Simulation summary

| Compound | Symmetry | System | Theory | Remark | Result |
|---|---|---|---|---|---|
| interstitially incorporated Pd in amorphous Si3N4 | - | mean over cells' lowest sites | r²SCAN | not checked against measurements; a learned potential made the glass; the guest binds to a flaw of the glass in some cells | transition level above valence band (+2/+1) 0.35 eV; transition level above valence band (+1/0) 0.72 eV |
| amorphous oxide of Ga and Zn in the atomic ratio 1:1 | - | Zn atom (bonded to 4 O; 2.41 Å from the defect) at interstitial H (charge -1; as a hydroxyl; nearest metals Zn at 2.4 Å, Zn at 2.4 Å, Zn at 2.5 Å, Zn at 2.6 Å and Ga at 2.7 Å) | LAK on r2SCAN geometries | such values missed their lab check; a learned potential made the glass; metals trap two of the electrons; includes a lasting rearrangement of the glass; the sign means little, as η is near 1 | quadrupole coupling C_Q of ⁶⁷Zn 15.7 MHz |
| zinc-blende SeZn | - | Al_Zn defect, charge +1, no free-carrier scattering, 1e20 defects/cm³ | r2SCAN + T-matrix and Boltzmann transport | this method missed its lab check on dopants that give free carriers; the defect's scattering is probably a little low | mean phonon-defect scattering rate (0.5 THz) 0.011 ns⁻¹; mean phonon-defect scattering rate (1 THz) 0.22 ns⁻¹; mean phonon-defect scattering rate (1.5 THz) 2.1 ns⁻¹; mean phonon-defect scattering rate (2 THz) 17 ns⁻¹; mean phonon-defect scattering rate (3 THz) 59 ns⁻¹ |
| bare Pd(111) | - | Si atom (in SiH; bonded to H, and to 3 Pd of the surface) of reacted SiH2I2 (split into SiH (on Pd), H (on Pd) and 2 × I (on Pd)), coverage 0.95 per nm² | r2SCAN+rVV10 | other products may be lower | bond length Si-H 1.49 Å; shortest bond length Si-Pd (to the surface) 2.23 Å; longest bond length Si-Pd (to the surface) 2.25 Å; height above the adsorbate-free surface's top heavy atom 1.6 Å |
| otherwise clean Ge(001)-(2×1) surface | - | reaction SiH2Cl* → SiHCl* + H* (decomposition of an adsorbed fragment; the group's H moves to a surface Ge atom that is bonded to its site, and its Si atom bonds to a surface Ge atom that is bonded to its site) at neighbouring atoms of two dimers in one row (Ge-SiH2Cl and Ge-Cl), 2.56 nm² cell | r2SCAN+rVV10 | this method missed its lab check on barriers; a state with two lone dangling bonds may have a lower, spin-polarized form; the reference surface relaxed to a lower form | activation barrier 0.72 eV |
| PF2(ads) → PF(ads) + F(ads) on the Pt(111) surface | - | - | r2SCAN+rVV10//rev-vdW-DF2 | the same calculation in rev-vdW-DF2 missed its lab check | activation barrier from the adsorbed reactant 1.13 eV |
| the reaction TaH(NH2)Cp2* → TaHCp2* + NH2* on N-terminated ε-TaN(10-11) | - | - | rev-vdW-DF2 | - | Ta-N distance in the transition state (breaking bond) 3.44 Å; magnitude of the transition state's imaginary frequency (rigid slab) 153 cm-1; net Bader charge on the adsorbate in the transition state -0.92 e; zero-point correction to the forward barrier -0.04 eV |
| α-Al2O3 | - | Mg_Al–Hf_Al, charge +1, spin 1/2, about C1 symmetry, nucleus: Al with 6 O at 1.85 to 1.96 Å, 1.94 Å from the atom with the most spin | HSE | - | quadrupole coupling eQVzz/h of ²⁷Al 4.08 MHz; field-gradient asymmetry η 0.77; net spin on the atom (in its Voronoi cell) -0.004 electrons; net s spin on the atom (in its PAW sphere) -0.002 electrons; net p spin on the atom (in its PAW sphere) -0.003 electrons; net d spin on the atom (in its PAW sphere) -0.001 electrons |
| am-InGaZnO4 | - | Ga atom (bonded to 5 O; 3.89 Å from the defect) at an O vacancy with one H 2.7 Å away (charge -1; as H on metal; the missing O was bonded to 1 In and 3 Zn; the metals nearest to the vacant site are In at 1.4 Å, Zn at 2.2 Å, Zn at 2.4 Å, Zn at 3.0 Å and In at 3.2 Å) | r²SCAN | not checked against measurements; a learned potential made the glass; metals trap two of the electrons, and in HSE06 such forms are almost never as stable as charge +1; includes a lasting rearrangement of the glass; without the cell's charged background, about 0.2 eV higher per unit of positive charge; with the core hole its sign may differ | initial-state Ga 1s binding-energy shift (relative to its element's mean in the defect-free film) -0.09 eV; initial-state Ga 1s binding-energy shift (relative to the same atom without the defect) 0.06 eV |
| surface formed when 16.9 F atoms per nm² are added to clean Si(100) with p(2×2) dimer buckling | - | recoil ejection of F from the surface, kick along the outward normal to the F atom, which has 1 F-Si bond to the surface and is outermost, 1.18 nm² cell at 0 K, one trajectory after a recoil of 4.419 eV, the departing fragment being the kicked atoms with any ligands that hung on them, less any that have broken away | r2SCAN molecular dynamics | may be off, as the trajectory didn't conserve energy well | force pulling the departing fragment back (at 241.64 fs) 3.25 eV/Å; force pulling the departing fragment back (at 287.51 fs) 3.58 eV/Å |
| Mo | Im-3m | ordered alloy with Sn substituting for 1 of 16 Mo atoms, neutral Mo15Sn cell of symmetry Pm-3m, in tension along [100], other stresses relaxed | r²SCAN | - | true tensile stress (at 15% tensile strain) 23.8 GPa; true tensile stress (at 17.5% tensile strain) 22.6 GPa |
| Ti(0001) bearing 3.4 terrace I per nm² | - | etch step *TiI2 + *I → TiI3(g) (the Ti is an adatom, and takes I from the terrace), 1.19 nm² cell | r2SCAN+rVV10 | not checked against measurements; r2SCAN+rVV10's magnetism here may be an artefact; the open-shell product is less sure; the product is barely a minimum | desorption energy of the gaseous product 5.24 eV |
| cubic BN | F-43m | O_N–C_N, charge +1, spin 1/2, about C1 symmetry | PBEsol on HSE06 geometries | - | net spin on all the B atoms 0.19 electrons; net spin on all the C atoms 0.25 electrons; net spin on all the N atoms 0.56 electrons; net spin on all the O atoms 0.00 electrons |
| am-Ga2O3 | - | O atom (bonded to 3 Ga; 3.29 Å from the defect) at interstitial H (charge +1; as a hydroxyl; nearest metals Ga at 2.4 Å, Ga at 2.4 Å, Ga at 2.6 Å, Ga at 2.7 Å and Ga at 3.4 Å) | r²SCAN | such values missed their lab check; a learned potential made the glass | quadrupole coupling C_Q of ¹⁷O 3.25 MHz; field-gradient asymmetry η 0.15 |
| cubic AlOs | Pm-3m | vacancy-mediated migration of Fe, on Al's site, paired with a vacancy of Al | PBEsol on r2SCAN geometries | the same calculation in r2SCAN missed its lab check | activation energy of diffusion at a fixed vacancy concentration 4.27 eV |
| reaction Ru(Me-amd)2(CO)2* → Ru(Me-amd)(CO)2* + Me-amd* on Ru(0001) precovered with 12.6 Si per nm² | - | 1.59 nm² cell, Me-amd: N,N'-dimethylacetamidinate | harmonic transition-state theory on r2SCAN+rVV10//rev-vdW-DF2 | the same calculation in rev-vdW-DF2 missed its lab check on clean surfaces' barriers; the layer has a lower arrangement that the search missed; the surface itself rearranges; the search may have missed a lower arrangement of the layer; the path may rise further; only an estimate, as no saddle converged; may be too fast, as any rise to the separated fragments isn't counted | log10 of the reaction probability per collision from the gas (300 °C) 0.0 |